Calculated properties

| crystal | symmetry | theory | remark | E_form [eV/atom] |
|---|---|---|---|---|
| hexagonal PdGaO₂ | P6₃/mmc, #194 | r²SCAN | - | -1.5 |
| monoclinic Ca₄Ag₄BiSb₃ | Pm, #6 | PBEsol | - | -0.7 |
| monoclinic SnGeSTe | Pm, #6 | HSE06 | doubtful: it includes the strain energy of another functional's geometry | -0.2 |
| TaPt2 | I4/mmm | r2SCAN+SOC | - | -0.8 |